Task: estimate the r²SCAN result for the (131) facet of C3TiV2 (#12).
Answer: WF 4.0 eV

Task: estimate the r²SCAN result for the (011) facet of Fe6Ga6Hf (#71).
Answer: WF 4.2 eV

Q: What does r²SCAN give for the (112) facet of AlGd2Ni2 (#71)?
A: The WF is 3.4 eV.

Q: What does r²SCAN give for the (105) facet of As2Pd2Sr (#139)?
A: The WF is 3.3 eV.

Q: What does r²SCAN give for the (100) facet of Co2InZr2 (#127)?
A: The WF is 3.7 eV.

Task: estimate the r²SCAN result for the (331) facet of InReZr2 (#225).
Answer: WF 4.0 eV

Q: What does r²SCAN give for the (101) surface of Ti6Ge5 (Ibam)?
A: The WF is 4.1 eV.

Task: estimate the r²SCAN result for the (10-1) surface of Fe6Ga (C2/m).
Answer: WF 4.1 eV